Computed values

Boltzmann equation in r2SCAN gives ZnAl2GeN4 in Pmn21 (temperature: 300) a r2SCAN BTE lattice thermal conductivity at 300 K, averaged over x, y and z of 70.69 W m-1 K-1, a lattice thermal conductivity along the least conductive direction at 300 K (BTE, r2SCAN) of 62.17 W m-1 K-1, a ratio of maximum to minimum directional lattice thermal conductivity at 300 K from the Boltzmann transport equation with the r2SCAN functional of 1.21, a mean relative spectral width of the phonon modes at 300 K from Boltzmann transport theory at the r²SCAN level of 0.44 % and a wave-like tunneling fraction of the lattice thermal conductivity at 300 K from the Boltzmann transport equation with r2SCAN of 0.22 %.